Ru(0001)-(2×2)-O (0.25 ML, hcp sites), reaction Ru(dmbd)(CO)3 → C9H9O3Ru* + H* (by C-H scission, on the surface's metal atoms; Ru(dmbd)(CO)3 = tricarbonyl(2,3-dimethylbutadiene)ruthenium), 1.01 nm² cell, gas at 10 Pa; transition-state theory on rev-vdW-DF2//r2SCAN+rVV10 (remark: this method missed its lab check on sticking probabilities; with estimated vibrations); common logarithm of the forward reaction rate coefficient (per second, from the adsorbed state) at 250 °C -2.8
clean tungsten (110) surface, reaction HfCp(NMe2)3 → Hf(C5H5)(NMe2)2* + NMe2* (HfCp(NMe2)3 = (cyclopentadienyl)tris(dimethylamido)hafnium), 1.13 nm² cell, gas at 10 Pa; transition-state theory on optB88-vdW//r2SCAN+rVV10 (remark: r2SCAN+rVV10 missed its lab check on sticking probabilities; crowded by its periodic images; the adsorbed molecule has a nearly broken bond; with estimated vibrations); common logarithm of the forward reaction rate coefficient (per second, from the adsorbed state) at 250 °C 1.0
SiOCH, modeled as methylated amorphous SiO2 with 2.8 Si-CH3 and 1.4 OH per nm², reaction PH3 → PH2* + H* (with the H going to the surface's O, opening one of the surface's Si-O bonds), 1.45 nm² cell, gas at 10 Pa; transition-state theory on rev-vdW-DF2//r2SCAN+rVV10 (remark: this method missed its lab check on sticking probabilities; a lower path may exist; one patch of a glass that a learned potential made; the slab may have a lower form; with estimated vibrations); common logarithm of the forward reaction rate coefficient (per second, from the adsorbed state) at 250 °C -15.4
a-Ta2O5 (4.7 OH/nm²), reaction MoCl5 → MoCl4* + Cl* at a full inhibitor layer of ethanol (bound by EtOH + OH* → C2H5O* + H2O; 4.7 per nm²), less one molecule per cell,, 1.27 nm² cell, gas at 10 Pa; transition-state theory on rev-vdW-DF2//r2SCAN+rVV10 (remark: not checked against measurements; from a constrained structure, not a true saddle; one patch of a glass that a learned potential made; the slab has a lower form; with estimated vibrations); common logarithm of the forward reaction rate coefficient (per second, from the adsorbed state) at 400 °C 4.1
bare a-Al2O3, reaction O-[C4H12NSi]* + HfCl4 → O-HfCl3* + [C4H12NSi]Cl* at a full inhibitor layer of (dimethylamino)trimethylsilane (bound by SiMe3(NMe2) → SiC4H12N* + CH3*; 0.9 per nm²), 1.11 nm² cell, gas at 10 Pa; transition-state theory on optB88-vdW//r2SCAN+rVV10 (remark: not checked against measurements; from a constrained structure, not a true saddle; one patch of a glass that a learned potential made; with estimated vibrations); common logarithm of the forward reaction rate coefficient (per second, from the adsorbed state) at 250 °C -10.5
clean copper (111) surface, reaction MoO2Cl2 → MoO2Cl* + Cl* at a full inhibitor layer of ethanol (bound by EtOH → C2H5O* + ½ H2; 4.7 per nm²), 1.48 nm² cell, gas at 10 Pa; transition-state theory on optB88-vdW//r2SCAN+rVV10 (remark: not checked against measurements; with estimated vibrations); common logarithm of the forward reaction rate coefficient (per second, from the adsorbed state) at 400 °C 13.1
dimerized Si(100)-(2×1) surface saturated with one H atom per dimer atom, reaction MoO2Br2 → MoO2Br* + Br* (opening one of the surface's Si-Si bonds), 1.18 nm² cell, gas at 10 Pa; transition-state theory on rev-vdW-DF2//r2SCAN+rVV10 (remark: this method missed its lab check on sticking probabilities; a lower path may exist; with estimated vibrations); common logarithm of the forward reaction rate coefficient (per second, from the adsorbed state) at 250 °C -4.2
amorphous HfO2 with 6.7 OH per nm², reaction O-[C3H9Si]* + HfCl4 → O-HfCl3* + [C3H9Si]Cl at a full inhibitor layer of (dimethylamino)trimethylsilane (bound by SiMe3(NMe2) + H* → SiC3H9* + C2H7N; 2.5 per nm²), 1.19 nm² cell, gas at 10 Pa; transition-state theory on HSE06-D3(BJ)//r2SCAN+rVV10 (remark: not checked against measurements; one patch of a glass that a learned potential made; with estimated vibrations); common logarithm of the forward reaction rate coefficient (per second, from the adsorbed state) at 250 °C 0.6
a-Si3N4 surface bearing 4.3 NH2 groups and 4.3 NH groups per nm², reaction N-[C2H6ClSi]* + MoO2Cl2 → N-MoOCl2(O[C2H6ClSi])* at a full inhibitor layer of dichlorodimethylsilane (bound by SiMe2Cl2 + H* → SiC2H6Cl* + HCl; 2.6 per nm²), 1.16 nm² cell, gas at 10 Pa; transition-state theory on optB88-vdW//r2SCAN+rVV10 (remark: not checked against measurements; an unconfirmed saddle; its edge-sharing tetrahedra may be unusually reactive; one patch of a glass that a learned potential made; the slab has a lower form; with estimated vibrations); common logarithm of the forward reaction rate coefficient (per second, from the adsorbed state) at 400 °C -3.8
hydroxylated monoclinic ZrO2(-111), with 4.5 bridging OH per nm², reaction O-H* + Ru(EtCp)(NC4H4) → O-Ru(NC4H4)* + EtCpH (Ru(EtCp)(NC4H4) = (ethylcyclopentadienyl)(pyrrolyl)ruthenium), 1.33 nm² cell, gas at 10 Pa; transition-state theory on optB88-vdW//r2SCAN+rVV10 (remark: r2SCAN+rVV10 missed its lab check on sticking probabilities; a higher saddle may lie on the way; with estimated vibrations); common logarithm of the forward reaction rate coefficient (per second, from the adsorbed state) at 250 °C -2.6
clean molybdenum (110) surface, reaction Hf(NMe2)4 → Hf(NMe2)3* + NMe2* (Hf(NMe2)4 = tetrakis(dimethylamido)hafnium) at a full inhibitor layer of butanal (bound by butanal → C4H7O* + ½ H2; 5.9 per nm²), less one molecule per cell,, 1.54 nm² cell, gas at 10 Pa; transition-state theory on rev-vdW-DF2//r2SCAN+rVV10 (remark: not checked against measurements; from a constrained structure, not a true saddle; with estimated vibrations); common logarithm of the forward reaction rate coefficient (per second, from the adsorbed state) at 250 °C -39.8
amorphous WO3 surface bearing 4.1 OH groups per square nanometer, a model of the native oxide on W metal, reaction HfCp2Me2 → Hf(C5H5)2Me* + Me* (HfCp2Me2 = bis(cyclopentadienyl)dimethylhafnium), 1.46 nm² cell, gas at 10 Pa; transition-state theory on rev-vdW-DF2//r2SCAN+rVV10 (remark: this method missed its lab check on sticking probabilities; one patch of a glass that a learned potential made; with estimated vibrations); common logarithm of the forward reaction rate coefficient (per second, from the adsorbed state) at 250 °C 6.1
amorphous MoO3 surface bearing 4.1 OH groups per square nanometer, a model of the native oxide on Mo metal, reaction [C2H5O]* + Hf(NMe2)4 → NMe2* + [C2H5O]Hf(NMe2)3 (Hf(NMe2)4 = tetrakis(dimethylamido)hafnium) at a full inhibitor layer of ethanol (bound by EtOH + OH* → C2H5O* + H2O; 3.4 per nm²), less one molecule per cell,, 1.46 nm² cell, gas at 10 Pa; transition-state theory on HSE06-D3(BJ)//r2SCAN+rVV10 (remark: not checked against measurements; a higher saddle may lie on the way; a structure isn't fully relaxed; from a constrained structure, not a true saddle; its electronic state is in doubt; one patch of a glass that a learned potential made; with estimated vibrations); common logarithm of the forward reaction rate coefficient (per second, from the adsorbed state) at 250 °C 5.9